formula; space group; system; method; result
Ba₃Bi₄; I4/mmm; spin polarisation off; r2SCAN; "mass density 7.41 g/cm3; cohesive energy per atom 3.05 eV atom⁻¹; total density of states (TDOS) at EF 0.297 per eV per atom"
BaZrNbSe5; P-1; -; r2SCAN; "mass density 5.46 g/cm3; energy relative to the most stable decomposition products 62 meV atom⁻¹; cohesive energy per atom 4.88 eV atom⁻¹; total density of states (TDOS) at EF 0.20 per eV per atom"
CaCuZnMnSe4; P3m1; -; r2SCAN; "mass density 4.79 g/cm3; energy relative to the most stable decomposition products 56 meV atom⁻¹; cohesive energy per atom 3.63 eV atom⁻¹; total density of states (TDOS) at EF 0.18 per eV per atom"
CaAlGe₃; R-3m; -; r2SCAN; "mass density 4.23 g/cm3; energy relative to the most stable decomposition products 39 meV atom⁻¹; cohesive energy per atom 3.83 eV atom⁻¹; total density of states (TDOS) at EF 0.06 per eV per atom"